Task: estimate the SevenNet-l3i5 (machine-learned potential) result for BaAsO3 (Fm-3m).
Answer: formation energy -1.85 eV per atom

Q: What does DFT (PBEsol) give for MoRuGe (P-6m2)?
A: The formation energy is -0.20 eV per atom.

Q: What does r²SCAN+rVV10 give for VRuPdSi3 (Pmm2)?
A: The formation energy is -0.30 eV per atom.

Q: What does PET-MAD-S 1.6 (machine-learned potential) give for Fr3Rb2AgSbP (R3m)?
A: The formation energy is -0.37 eV per atom.

Task: estimate the PET-OMAD-S+D3(BJ) (machine-learned potential) result for TiSnPtS6 (R3) (remark: doubtful: it relaxed to a cell whose proportions differ from the given one's by over 8%).
Answer: formation energy -0.80 eV per atom

Task: estimate the DFT (r2SCAN) result for LuZrSi2 (Amm2).
Answer: formation energy -0.90 eV per atom

Task: estimate the PET-MAD-S 1.6 (machine-learned potential) result for PtAu4Zn4 (I4/mmm).
Answer: formation energy -0.26 eV per atom

Q: What does rev-vdW-DF2 give for Sc3TiSn2N2 (P3m1) (remark: doubtful: it includes the strain energy of another functional's geometry)?
A: The formation energy is -1.36 eV per atom.